gas-phase dissociative electron attachment e⁻ + α-terpinene → C7H9⁻ (SMILES CC1=CC=[C]CC1) + iPr, parent molecule: 1-isopropyl-4-methyl-1,3-cyclohexadiene | r2SCAN-D4//ωB97X-D3(BJ) (remark: not checked against measurements) | thermodynamic threshold (T = 0 K): 3.07 eV